{"formula": "(100)-oriented calcium scandium silicate surface", "sg": "Ia-3d", "xc": "DFT-r2SCAN", "remark": "may be polar", "E_surf [J m⁻²]": 1.82}
{"formula": "(010)-oriented PbSnP4N8 surface", "sg": "Pc", "xc": "r2SCAN+rVV10", "E_surf [J m⁻²]": 1.38}
{"formula": "(001)-oriented ThCr2Si2-type ScCo2Si2 surface", "case": "spin-restricted", "xc": "DFT-r2SCAN", "E_surf [J m⁻²]": 1.87}
{"formula": "(10-17)-oriented La4HfN5 surface", "sg": "R-3m", "xc": "DFT-r2SCAN", "E_surf [J m⁻²]": 0.76}
{"formula": "(103)-oriented BiCu2AsS4 surface", "sg": "Pmn21", "xc": "r2SCAN+D4", "E_surf [J m⁻²]": 0.42}
{"formula": "(001)-oriented W3Te2Se4 surface", "sg": "Cmcm", "xc": "r2SCAN+rVV10", "E_surf [J m⁻²]": 0.19}
{"formula": "(101)-oriented Ru3Si surface", "sg": "P4/mmm", "xc": "DFT-r2SCAN", "E_surf [J m⁻²]": 2.56}
{"formula": "BaSc3O5", "sg": "Cmcm", "case": "(132) surface", "xc": "DFT-r2SCAN", "E_surf [J m⁻²]": 0.78}